Calculated properties

When 1T-PdS2 in P-3m1 is calculated with vdW-DF3-opt1, the density of states within about 0.4 eV of the Fermi level is 0.340 states/eV per atom. We ran SevenNet-l3i5 (machine-learned potential) on the point defect Se$_{\mathrm{Zr}}^{×}$ in ZrHf$_2$Se$_2$Te$_4$ in P3m1 (36-atom cell, chemical potentials of the pure elements) (remark: doubtful: it includes the strain energy of another functional's geometry) and found that its defect formation energy is 3.97 eV. When RuO$_3$(11$\bar{2}$0) in P6$_3$22 (4.7 Å thick film) is calculated with DFT (PBEsol), the density of states within about 0.2 eV of the Fermi level is 0.628 states/eV per atom. When TiGeO$_4$(0 0 1) in P2$_1$/c (9.8 Å thick film) is calculated with hybrid DFT (HSE06), the calculated smallest direct gap is 3.636 eV. When a (101)-oriented film of IrNb (thickness ~9 Å, Mn replacing the outermost Nb atoms) is calculated with hybrid DFT (HSE06), the calculated band gap is 0.00 eV. We ran SOGGA on Ag$_2$RhSr$_4$(1 1 0) in C2/m (13.2 Å thick film) and found that its density of states within about 0.2 eV of the Fermi level is 0.690 states/eV per atom. We ran hybrid DFT (HSE06) on the point defect P$_{\mathrm{O}}$ (site 4 of 4) in V$_5$Ba$_2$O$_9$ in P4/mmm (sublattice concentration 1/18) and found that its substitution energy is 6.97 eV. When Sc$_4$Sb$_2$PS in Cmmm is calculated with hybrid DFT (HSE06), the density of states within about 0.4 eV of the Fermi level is 0.258 states/eV per atom, the shear modulus (Hill average) is 52.10 GPa, the Young's modulus (Hill average) is 129.2 GPa, the highest zone-centre vibration of the computed cell is 300.9 cm⁻¹, the energy of mixing from Sc4Sb3S and Sc4P3S in the Cmmm structure is 86.61 meV/atom and the Poisson's ratio (Hill average) is 0.240.